Compound; Space group; System; Functional; Result
KO₃At; R3c; -; PBEsol; formation energy -1.06 eV atom⁻¹
Co-Cu compound Co₃Cu; I4/mmm; -; TM; total magnetic moment per atom 1.33 μB per atom
Mg-Cd-Pd-Zn compound Mg₂CdPd₃Zn₂; Immm; -; SevenNet-0 (machine-learned potential); mean atomic volume 16.2 Å^3/atom
Zr-Ti-Zn-In compound ZrTi₂ZnIn₂; I4/mmm; -; LDA; mean atomic volume 17.7 Å^3/atom
Hf-Sc-Ta-Ga compound HfSc₃Ta₄Ga₄; I4mm; -3% [100] uniaxial strain; HSE06; "electronic density of states near the Fermi level (within about 0.4 eV) 0.486 states/eV per atom; uniaxial stress (tension positive) -9.074 GPa"
Mo4RhPt3; Amm2; -; r2SCAN; electronic density of states near the Fermi level (within about 0.2 eV) 0.556 states/eV per atom
Hf₂GaC (hafnium gallium carbide); R3̄m; +1.5% [112̄0] uniaxial strain; SevenNet-l3i5 (machine-learned potential); "energy difference ΔE with respect to the unstrained lattice 1.713 meV atom⁻¹; uniaxial stress (tension positive) 2.223 GPa"
PtNi₃O₆ (platinum nickel oxide); R3; (0001) biaxial strain, ε = +2%; MACE-MPA-0 (machine-learned potential); mean atomic volume 10.5 Å^3/atom